DFT results

Be3CdSe2Te2 (No. 5) by WC → directionally averaged hole effective mass (harmonic mean) 0.323 mₑ
KRbAsOF5 (No. 44) by DFT-HSE06 (remark: doubtful) → directionally averaged hole effective mass (harmonic mean) 4.007 mₑ
Cu4TiTe4 (No. 121) by r2SCAN+SOC (remark: doubtful) → directionally averaged hole effective mass (harmonic mean) 0.890 mₑ
PbMg4Te2SSe2 (Cm) by DFT-r2SCAN → directionally averaged hole effective mass (harmonic mean) 0.437 mₑ, Γ-point frequency of the computational cell's topmost phonon branch 255.9 cm⁻¹, PbMg4S3Se2–PbMg4Te3Se2 mixing energy (C2/m endmembers as reference) 24.45 meV atom⁻¹
ZrSn3S7Se (P3m1) by rVV10 → directionally averaged hole effective mass (harmonic mean) 0.562 mₑ, Hill shear modulus 21.07 GPa, Hill-averaged Young's modulus 53.05 GPa, elastic tensor component C11 116.4 GPa, elastic tensor component C12 31.26 GPa
Cs3Ag2Br (No. 123) by DFT-r2SCAN → directionally averaged hole effective mass (harmonic mean) 0.215 mₑ
Cd2MgZn3S2Se4 (P1) by WC → directionally averaged hole effective mass (harmonic mean) 0.324 mₑ, CdZn2SSe2–CdMg2SSe2 mixing energy (Imm2 endmembers as reference) 1.081 meV atom⁻¹
KLaO2 (No. 194) by DFT-PBEsol (remark: doubtful) → directionally averaged hole effective mass (harmonic mean) 1.721 mₑ